LiNbO3-type MgTiO$_3$, Cd$_\text{Mg}$ defect, 1 out of 8 | DFT-HSE06 | computed largest spacing between adjacent energy levels near the Fermi level: 4.904 eV | computed E$_{gap}$ (HOMO-LUMO): 4.904 eV [measured: undoped MgTiO3 (geikielite, R-3): band gap 3.7 eV]
Pb3Cd3S5Se [P1], neutral S-on-Pb antisite (site 2 of 3), 24-atom cell | mTASK | computed largest spacing between adjacent energy levels near the Fermi level: 2.124 eV | computed E$_{gap}$ (HOMO-LUMO): 2.124 eV